1. intermetallic PtAg<sub>6</sub>Au<sub>8</sub> (R-3): r2SCAN ρλ product along the least favorable axis 16.6 ×10⁻¹⁶ Ω m²
2. intermetallic CaInGa<sub>3</sub> (Pmn2<sub>1</sub>): r2SCAN electric field gradient V<sub>zz</sub> at Ca 1.76 ×10²¹ V/m², calcium electric field gradient (EFG) asymmetry parameter 0.25, magnitude of C<sub>Q</sub>(Ca) 1.73 MHz, Ca NQR frequency ν<sub>NQR</sub> (highest line) 0.369 MHz, electric field gradient V<sub>zz</sub> at In 6.21 ×10²¹ V/m², indium electric field gradient (EFG) asymmetry parameter 0.74
3. Cu5ZnAl2 (P4/mmm): r2SCAN mean Cu Bader volume 14.3 Å^3, mean Zn Bader volume 12.3 Å^3, mean Al Bader volume 7.6 Å^3
4. thallium lutetium fluoride (TlLu<sub>2</sub>F<sub>7</sub>) (Cmmm): r2SCAN shifted to the HSE06 gap RI at 589 nm (along a) 1.60, n<sub>b</sub>(589 nm) 1.61, n<sub>c</sub>(589 nm) 1.61